AuSe2Br [Cm] by r2SCAN+rVV10 -> ⟨q_Bader⟩(Au) 0.19 e, ⟨q_Bader⟩(Se) 0.12 e, ⟨q_Bader⟩(Br) -0.44 e
Y3VB7 [Cmcm] by r2SCAN meta-GGA -> ⟨q_Bader⟩(Y) 1.64 e, ⟨q_Bader⟩(V) 1.16 e, ⟨q_Bader⟩(B) -0.87 e
C7H6N4O2 [P21/c] by r2SCAN+rVV10 -> ⟨q_Bader⟩(C) 0.94 e, ⟨q_Bader⟩(H) 0.18 e, ⟨q_Bader⟩(O) -1.23 e, ⟨q_Bader⟩(N) -1.29 e
Ca2Zn3Ga4Al [P-4m2] by r2SCAN meta-GGA -> ⟨q_Bader⟩(Ca) 1.39 e, ⟨q_Bader⟩(Zn) -0.34 e, ⟨q_Bader⟩(Ga) -0.74 e, ⟨q_Bader⟩(Al) 1.21 e
La3GaSi3 [Imm2] by r2SCAN meta-GGA -> ⟨q_Bader⟩(La) 1.26 e, ⟨q_Bader⟩(Ga) -0.61 e, ⟨q_Bader⟩(Si) -1.06 e
RuPdGa2 [P4/mmm] by r2SCAN meta-GGA -> ⟨q_Bader⟩(Ru) -0.57 e, ⟨q_Bader⟩(Pd) -0.59 e, ⟨q_Bader⟩(Ga) 0.58 e
SrPdInGa [R3m] by r2SCAN meta-GGA -> ⟨q_Bader⟩(Sr) 1.38 e, ⟨q_Bader⟩(Pd) -1.04 e, ⟨q_Bader⟩(In) -0.20 e, ⟨q_Bader⟩(Ga) -0.14 e
Nb3WTe7Se [R3m] by r2SCAN+rVV10 -> ⟨q_Bader⟩(Nb) 1.18 e, ⟨q_Bader⟩(W) 1.00 e, ⟨q_Bader⟩(Te) -0.56 e, ⟨q_Bader⟩(Se) -0.65 e
C2H2Cu3I2N3 [P2/c] by r2SCAN+rVV10 -> ⟨q_Bader⟩(Cu) 0.47 e, ⟨q_Bader⟩(C) 1.06 e, ⟨q_Bader⟩(N) -1.00 e, ⟨q_Bader⟩(H) 0.14 e, ⟨q_Bader⟩(I) -0.40 e
La2PtZn5 [Cmcm] by r2SCAN meta-GGA -> ⟨q_Bader⟩(La) 1.50 e, ⟨q_Bader⟩(Pt) -1.54 e, ⟨q_Bader⟩(Zn) -0.29 e
TlAgO2 [R-3m] by r2SCAN meta-GGA -> ⟨q_Bader⟩(Tl) 1.61 e, ⟨q_Bader⟩(Ag) 0.52 e, ⟨q_Bader⟩(O) -1.06 e
Ba2ScTcO6 [C2/m] by r2SCAN meta-GGA -> ⟨q_Bader⟩(Ba) 1.61 e, ⟨q_Bader⟩(Sc) 2.01 e, ⟨q_Bader⟩(Tc) 2.30 e, ⟨q_Bader⟩(O) -1.25 e
MoMnGa [I4mm] by r2SCAN meta-GGA -> ⟨q_Bader⟩(Mo) -0.03 e, ⟨q_Bader⟩(Mn) 0.25 e, ⟨q_Bader⟩(Ga) -0.22 e
Sc3Mn2Co7 [R-3m] by r2SCAN meta-GGA -> ⟨q_Bader⟩(Sc) 1.52 e, ⟨q_Bader⟩(Mn) 0.05 e, ⟨q_Bader⟩(Co) -0.67 e
La2Au3Ga2 [Cmcm] by r2SCAN meta-GGA -> ⟨q_Bader⟩(La) 1.59 e, ⟨q_Bader⟩(Au) -1.17 e, ⟨q_Bader⟩(Ga) 0.16 e
Ba4Au3Br [Cmmm] by r2SCAN meta-GGA -> ⟨q_Bader⟩(Ba) 1.28 e, ⟨q_Bader⟩(Au) -1.40 e, ⟨q_Bader⟩(Br) -0.91 e
Mg3In12Sn [P4/mmm] by r2SCAN meta-GGA -> ⟨q_Bader⟩(Mg) 1.43 e, ⟨q_Bader⟩(In) -0.35 e, ⟨q_Bader⟩(Sn) -0.10 e
CuZnGa3 [C2/m] by r2SCAN meta-GGA -> ⟨q_Bader⟩(Cu) -0.38 e, ⟨q_Bader⟩(Zn) 0.17 e, ⟨q_Bader⟩(Ga) 0.07 e
ZnGa8Al5 [I-4] by r2SCAN meta-GGA -> ⟨q_Bader⟩(Zn) 0.07 e, ⟨q_Bader⟩(Ga) -0.58 e, ⟨q_Bader⟩(Al) 0.92 e
Ba2Ag2TeSe2 [C2/m] by r2SCAN+rVV10 -> ⟨q_Bader⟩(Ag) 0.19 e, ⟨q_Bader⟩(Ba) 1.42 e, ⟨q_Bader⟩(Te) -1.02 e, ⟨q_Bader⟩(Se) -1.10 e
BaSr4Ca [P4/mmm] by r2SCAN meta-GGA -> ⟨q_Bader⟩(Ba) 0.40 e, ⟨q_Bader⟩(Sr) 0.20 e, ⟨q_Bader⟩(Ca) -1.21 e
BaSrYNbO6 [F-43m] by r2SCAN meta-GGA -> ⟨q_Bader⟩(Ba) 1.58 e, ⟨q_Bader⟩(Sr) 1.66 e, ⟨q_Bader⟩(Y) 2.20 e, ⟨q_Bader⟩(Nb) 2.88 e, ⟨q_Bader⟩(O) -1.39 e
YCo3Cu2 [P6/mmm] by r2SCAN meta-GGA -> ⟨q_Bader⟩(Y) 1.71 e, ⟨q_Bader⟩(Co) -0.28 e, ⟨q_Bader⟩(Cu) -0.44 e
Ca3AgP [Pnma] by r2SCAN+rVV10 -> ⟨q_Bader⟩(Ca) 1.35 e, ⟨q_Bader⟩(Ag) -1.88 e, ⟨q_Bader⟩(P) -2.16 e
LaMgIr2Ga2 [P-3m1] by r2SCAN meta-GGA -> ⟨q_Bader⟩(La) 1.63 e, ⟨q_Bader⟩(Mg) 1.61 e, ⟨q_Bader⟩(Ir) -1.77 e, ⟨q_Bader⟩(Ga) 0.16 e
WMoSeS3 [P3m1] by r2SCAN+rVV10 -> ⟨q_Bader⟩(W) 1.47 e, ⟨q_Bader⟩(Mo) 1.17 e, ⟨q_Bader⟩(Se) -0.50 e, ⟨q_Bader⟩(S) -0.71 e
Sr4IrGa3 [Pmm2] by r2SCAN meta-GGA -> ⟨q_Bader⟩(Sr) 1.28 e, ⟨q_Bader⟩(Ir) -1.93 e, ⟨q_Bader⟩(Ga) -1.06 e
CoNi5 [P-6m2] by r2SCAN meta-GGA -> ⟨q_Bader⟩(Co) 0.13 e, ⟨q_Bader⟩(Ni) -0.03 e
Bi2CuMnO6 [C2/m] by r2SCAN+U -> ⟨q_Bader⟩(Bi) 1.96 e, ⟨q_Bader⟩(Cu) 1.18 e, ⟨q_Bader⟩(Mn) 1.99 e, ⟨q_Bader⟩(O) -1.18 e
Sr3TlBi2 [Immm] by r2SCAN+rVV10 -> ⟨q_Bader⟩(Sr) 1.36 e, ⟨q_Bader⟩(Tl) -0.60 e, ⟨q_Bader⟩(Bi) -1.75 e
V4AlC3 MAX phase [P63/mmc] by r2SCAN meta-GGA -> ⟨q_Bader⟩(V) 1.32 e, ⟨q_Bader⟩(Al) -0.26 e, ⟨q_Bader⟩(C) -1.67 e
V13W3 [Amm2] by r2SCAN meta-GGA -> ⟨q_Bader⟩(V) 0.25 e, ⟨q_Bader⟩(W) -1.08 e